Crystal & Space group & Case & Theory & Remark & Result \\
\hline
Ge1 N26 Y27 & Fm-3m, no. 225 & - & r2SCANh & - & atomic volume 15.0 Å^3/atom \\
protactinium germanide (PaGe$_{3}$) & Pm-3m, no. 221 & - & r2SCAN+rVV10 & - & modulus of rigidity 64 GPa; Young modulus 162 GPa \\
Ba3SmIr2O9 & P63/mmc & - & r2SCAN & 4f moments left out & magnetization M 0.00 Bohr magnetons per atom \\
calcium hafnium nitride (Ca$_{4}$HfN$_{4}$) & P-1, no. 2 & - & r2SCAN+rVV10 & - & modulus of rigidity 44 GPa; Young modulus 115 GPa \\
calcium palladium oxide (Ca$_{2}$PdO$_{3}$) & Immm, no. 71 & v$_{\mathrm{O}}^{×}$, O-rich & r2SCAN & - & defect formation enthalpy ΔH$_{f}$ 2.64 eV \\
Ta-Mo-Be compound Ta$_{2}$MoBe$_{2}$ & P4/mbm, no. 127 & (100)-oriented surface & r2SCAN & - & work function Φ 4.33 eV \\
KLi3Al4Se6 & C2/m & (021) surface & r2SCAN+rVV10 & - & surface energy σ 0.53 J/m² \\
(01-15) palmierite-type Sr$_{3}$V$_{2}$O$_{8}$ surface & - & - & r2SCAN & - & surface energy σ 0.75 J/m² \\